Calculated properties

r²SCAN predicts that an In atom (neighbours O at 2.07, 2.09, 2.11, 2.12 and 2.30 Å; nearest metal Zn at 3.02 Å; 5.78 Å from the defect) at an O vacancy holding one H (charge 0; as H on metal; the missing O was bonded to 1 Ga and 2 Zn; nearest metals Zn at 1.9 Å, Ga at 1.9 Å, Zn at 2.2 Å, Ga at 2.8 Å and Zn at 2.9 Å) in amorphous InGaZnO₄ (a-InGaZnO₄) (remark: a learned potential made the glass; the structure isn't a minimum in HSE06; this form is never the stable one in HSE06) has a s-orbital spin population in the atom's PAW sphere of 0.001 electrons, an atomic p spin population (PAW sphere) of 0.002 electrons and a nd↑ − nd↓ in the atom's PAW sphere of 0.002 electrons.